Calculated properties

## B<sub>2</sub>CoMn<sub>2</sub> (Cmmm, No. 65)
r2SCAN+DMFT at 600 K with a fixed double counting, paramagnetic results
paramagnet's gap by DMFT: 0.0 eV
largest instantaneous local moment along one axis by DMFT: 2.34 μB
lasting local moment by DMFT: 1.38 μB

## CdGaSbTe (R3m, No. 160), (10-14) surface plane
r2SCAN+rVV10 results
surface energy: 0.6 J/m²

## As<sub>3</sub>Be<sub>2</sub>PSi<sub>2</sub> (C2, No. 5)
HSE results
calculated band gap: 1.6 eV

## PZT 20/80 (Pb<sub>5</sub>ZrTi<sub>4</sub>O<sub>15</sub>) (Cmm2, No. 35)
r2SCAN+rVV10 results
density: 7.93 g/cm³
energy above competing phases: 9 meV/atom
cohesive energy: 5.99 eV/atom